Calculated properties

| Crystal | System | Functional | Remark | Segregation energy from a substitutional site in bulk RuAl (negative if bound) [eV] |
|---|---|---|---|---|
| Zn substituting for Al at the Σ3 (112)[1-10] symmetric tilt grain boundary in RuAl with the CsCl structure | on an Al site at a distance of 1.4 Å from the grain boundary plane, 1 solute atom per 0.87 nm² of boundary | DFT (r2SCAN) | not checked against measurements; the host has moments that may be an artifact | -0.29 |